Simulation summary

Within DFT-PBEsol, MnPtAs (F-43m) (no spin) is found to have a computed band-gap energy of 0.00 eV.

A sheet of SnSSe was studied in HSEsol, where its computed band-gap energy equals 1.66 eV.